Calculated properties

Within one-shot HSE06 on r2SCAN+rVV10 orbitals and geometries, an unsupported (111) nanosheet comprising 5 cationic layers of orthorhombic Pca21-HfO₂ (bulk P along [001], H₂O surface density of 1 per 45 Å² on each of the two faces) (remark: not checked against measurements) is found to have a parent-crystal ΔE vs. bulk monoclinic (P21/c) of 71.9 meV per cation.
an unsupported (011) nanosheet comprising 8 cationic layers of orthorhombic Pca21-ZrO₂ (polar c axis, 1 × (3 O → 2 N) per 38 Å² cell on each surface) was studied in LDA on r2SCAN+rVV10 geometries (remark: not checked against measurements), where its parent-crystal ΔE vs. bulk monoclinic (P21/c) equals 40.1 meV per cation.
Within r2SCAN on r2SCAN+rVV10 geometries, a free-standing (001) film of 2 cation layers cut from polar orthorhombic (Pca21) Hf0.5Zr0.5O2 (polar axis c, Hf and Zr in alternate planes, with 2 H2O taken up on each face per 26 Å² cell) (remark: not checked against measurements) is found to have a parent-crystal ΔE vs. bulk monoclinic (P21/c) of 55.3 meV per cation.